Simulation summary

1. orthorhombic InS in Pnnm, germanium-on-sulfur substitution (Ge<sub>S</sub>): r2SCAN, against HSE06's band edges donor ionization energy ΔE<sub>D</sub> from the conduction band edge 1.35 eV, acceptor level above the VBM 1.15 eV, min(E<sub>T</sub> − E<sub>V</sub>, E<sub>C</sub> − E<sub>T</sub>) for the deepest defect level 1.05 eV
2. monoclinic LaAl<sub>3</sub>O<sub>6</sub> in C2/c, interstitial bromine atom (Br<sub>i</sub>): r2SCAN, against HSE06's band edges donor ionization energy ΔE<sub>D</sub> from the conduction band edge 3.78 eV, acceptor level above the VBM 1.93 eV, min(E<sub>T</sub> − E<sub>V</sub>, E<sub>C</sub> − E<sub>T</sub>) for the deepest defect level 1.93 eV
3. orthorhombic BaGe<sub>2</sub>O<sub>5</sub> in Cmce, interstitial sulfur atom (S<sub>i</sub>): r2SCAN, against HSE06's band edges donor ionization energy ΔE<sub>D</sub> from the conduction band edge 1.52 eV, min(E<sub>T</sub> − E<sub>V</sub>, E<sub>C</sub> − E<sub>T</sub>) for the deepest defect level 1.68 eV
4. Ba3Mo2O9 in R-3c, interstitial Na: r2SCAN, against HSE06's band edges donor ionization energy ΔE<sub>D</sub> from the conduction band edge 0.92 eV, min(E<sub>T</sub> − E<sub>V</sub>, E<sub>C</sub> − E<sub>T</sub>) for the deepest defect level 0.92 eV
5. monoclinic Sn<sub>3</sub>O<sub>4</sub> in P2<sub>1</sub>/c, tantalum-on-tin substitution (Ta<sub>Sn</sub>): a hydrogen-like model (on r2SCAN+rVV10's band mass) (remark: a hydrogen-like estimate) donor ionization energy ΔE<sub>D</sub> from the conduction band edge 0.06 eV, min(E<sub>T</sub> − E<sub>V</sub>, E<sub>C</sub> − E<sub>T</sub>) for the deepest defect level 0.06 eV
6. orthorhombic Bi<sub>2</sub>Se<sub>3</sub>, vanadium-on-bismuth substitution: r2SCAN+rVV10, against HSE06's band edges donor ionization energy ΔE<sub>D</sub> from the conduction band edge 1.11 eV, acceptor level above the VBM 0.97 eV, min(E<sub>T</sub> − E<sub>V</sub>, E<sub>C</sub> − E<sub>T</sub>) for the deepest defect level 0.56 eV, photon energy ħω_max at the maximum of the defect emission band 0.72 eV, defect capture barrier E<sub>b</sub> (classical) 0.52 eV
7. alpha-Zn<sub>2</sub>V<sub>2</sub>O<sub>7</sub>, sodium-on-zinc substitution (Na<sub>Zn</sub>): r2SCAN, against HSE06's band edges donor ionization energy ΔE<sub>D</sub> from the conduction band edge 3.27 eV, acceptor level above the VBM 0.76 eV, min(E<sub>T</sub> − E<sub>V</sub>, E<sub>C</sub> − E<sub>T</sub>) for the deepest defect level 0.76 eV
8. beta-CdP2 in P43212, Mn on P's site: r2SCAN, against HSE06's band edges donor ionization energy ΔE<sub>D</sub> from the conduction band edge 1.62 eV, acceptor level above the VBM 1.40 eV, min(E<sub>T</sub> − E<sub>V</sub>, E<sub>C</sub> − E<sub>T</sub>) for the deepest defect level 0.74 eV, photon energy ħω_max at the maximum of the defect emission band 1.20 eV, defect capture barrier E<sub>b</sub> (classical) 1.71 eV
9. Ca2Ta2O7 in Fd-3m, interstitial Cu: r2SCAN, against HSE06's band edges donor ionization energy ΔE<sub>D</sub> from the conduction band edge 0.31 eV, min(E<sub>T</sub> − E<sub>V</sub>, E<sub>C</sub> − E<sub>T</sub>) for the deepest defect level 0.79 eV
10. monoclinic Sn<sub>3</sub>GeO<sub>5</sub> in P2<sub>1</sub>, interstitial copper atom (Cu<sub>i</sub>): r2SCAN, against HSE06's band edges donor ionization energy ΔE<sub>D</sub> from the conduction band edge 1.01 eV, min(E<sub>T</sub> − E<sub>V</sub>, E<sub>C</sub> − E<sub>T</sub>) for the deepest defect level 1.01 eV
11. monoclinic Ag<sub>2</sub>Al<sub>2</sub>Se<sub>3</sub>S in C2, beryllium-on-aluminum substitution (Be<sub>Al</sub>): r2SCAN, against HSE06's band edges donor ionization energy ΔE<sub>D</sub> from the conduction band edge 2.27 eV, min(E<sub>T</sub> − E<sub>V</sub>, E<sub>C</sub> − E<sub>T</sub>) for the deepest defect level 0.24 eV, acceptor level above the VBM 0.24 eV
12. cubic MgO<sub>2</sub>, nitrogen-on-oxygen substitution (N<sub>O</sub>): r2SCAN, against HSE06's band edges donor ionization energy ΔE<sub>D</sub> from the conduction band edge 4.60 eV, min(E<sub>T</sub> − E<sub>V</sub>, E<sub>C</sub> − E<sub>T</sub>) for the deepest defect level 2.94 eV, acceptor level above the VBM 2.94 eV, defect capture barrier E<sub>b</sub> (classical) 0.19 eV, acceptor-related emission peak energy 1.27 eV
13. Bi2O2Te in I4/mmm, interstitial Cl: a hydrogen-like model (on r2SCAN's band mass) (remark: a hydrogen-like estimate) donor ionization energy ΔE<sub>D</sub> from the conduction band edge 0.00 eV, min(E<sub>T</sub> − E<sub>V</sub>, E<sub>C</sub> − E<sub>T</sub>) for the deepest defect level 0.00 eV
14. tetragonal Mg<sub>2</sub>SnGeP<sub>4</sub> in I-4, gallium-on-tin substitution (Ga<sub>Sn</sub>): r2SCAN, against HSE06's band edges donor ionization energy ΔE<sub>D</sub> from the conduction band edge 2.10 eV, acceptor level above the VBM 0.17 eV, min(E<sub>T</sub> − E<sub>V</sub>, E<sub>C</sub> − E<sub>T</sub>) for the deepest defect level 0.17 eV
15. monoclinic Al<sub>7</sub>BN<sub>8</sub> in Cm, interstitial arsenic atom (As<sub>i</sub>): r2SCAN, against HSE06's band edges donor ionization energy ΔE<sub>D</sub> from the conduction band edge 2.25 eV, acceptor level above the VBM 3.29 eV, min(E<sub>T</sub> − E<sub>V</sub>, E<sub>C</sub> − E<sub>T</sub>) for the deepest defect level 2.25 eV
16. α-PbO2-type MgF<sub>2</sub>, interstitial beryllium atom (Be<sub>i</sub>): r2SCAN, against HSE06's band edges donor ionization energy ΔE<sub>D</sub> from the conduction band edge 1.48 eV, min(E<sub>T</sub> − E<sub>V</sub>, E<sub>C</sub> − E<sub>T</sub>) for the deepest defect level 1.85 eV
17. monoclinic Mg<sub>3</sub>Se<sub>2</sub>S in Cc, gold-on-magnesium substitution (Au<sub>Mg</sub>): r2SCAN+rVV10, against HSE06's band edges donor ionization energy ΔE<sub>D</sub> from the conduction band edge 3.12 eV, acceptor level above the VBM 1.59 eV, min(E<sub>T</sub> − E<sub>V</sub>, E<sub>C</sub> − E<sub>T</sub>) for the deepest defect level 1.59 eV
18. cubic Mg<sub>3</sub>CdS<sub>4</sub> in P-43m, chromium-on-magnesium substitution (Cr<sub>Mg</sub>): r2SCAN, against HSE06's band edges donor ionization energy ΔE<sub>D</sub> from the conduction band edge 2.11 eV, Cr defect level depth (deepest level) 1.66 eV, acceptor level above the VBM 3.26 eV
19. β-V<sub>2</sub>O<sub>5</sub>, cobalt-on-vanadium substitution (Co<sub>V</sub>): r2SCAN+rVV10, against HSE06's band edges donor ionization energy ΔE<sub>D</sub> from the conduction band edge 1.70 eV, acceptor level above the VBM 1.59 eV, min(E<sub>T</sub> − E<sub>V</sub>, E<sub>C</sub> − E<sub>T</sub>) for the deepest defect level 1.31 eV, photon energy ħω_max at the maximum of the defect emission band 0.83 eV, defect capture barrier E<sub>b</sub> (classical) 0.23 eV
20. orthorhombic AgGaTeSe in I2<sub>1</sub>2<sub>1</sub>2<sub>1</sub>, interstitial beryllium atom (Be<sub>i</sub>): r2SCAN+rVV10, against HSE06's band edges donor ionization energy ΔE<sub>D</sub> from the conduction band edge 0.41 eV, min(E<sub>T</sub> − E<sub>V</sub>, E<sub>C</sub> − E<sub>T</sub>) for the deepest defect level 0.41 eV
21. La3Ga5O12 in Ia-3d, Be on Ga's site: r2SCAN, against HSE06's band edges donor ionization energy ΔE<sub>D</sub> from the conduction band edge 3.75 eV, min(E<sub>T</sub> − E<sub>V</sub>, E<sub>C</sub> − E<sub>T</sub>) for the deepest defect level 1.27 eV, Be acceptor ionization energy 1.27 eV
22. beta-GaS in P6<sub>3</sub>/mmc, interstitial lithium atom (Li<sub>i</sub>): a hydrogen-like model (on r2SCAN+rVV10's band mass) (remark: a hydrogen-like estimate) donor ionization energy ΔE<sub>D</sub> from the conduction band edge 0.11 eV, min(E<sub>T</sub> − E<sub>V</sub>, E<sub>C</sub> − E<sub>T</sub>) for the deepest defect level 0.11 eV
23. cubic HgCd<sub>3</sub>S<sub>4</sub> in P-43m, lithium-on-mercury substitution (Li<sub>Hg</sub>): r2SCAN+rVV10, against HSE06's band edges donor ionization energy ΔE<sub>D</sub> from the conduction band edge 1.58 eV, acceptor level above the VBM 0.09 eV, min(E<sub>T</sub> − E<sub>V</sub>, E<sub>C</sub> − E<sub>T</sub>) for the deepest defect level 0.09 eV
24. orthorhombic CdBe<sub>2</sub>Se<sub>3</sub> in Fdd2, interstitial hydrogen atom (H<sub>i</sub>): r2SCAN, against HSE06's band edges donor ionization energy ΔE<sub>D</sub> from the conduction band edge 1.92 eV, min(E<sub>T</sub> − E<sub>V</sub>, E<sub>C</sub> − E<sub>T</sub>) for the deepest defect level 1.42 eV, acceptor level above the VBM 1.42 eV, formation energy of interstitial H⁺ with the Fermi level at the valence band maximum 0.82 eV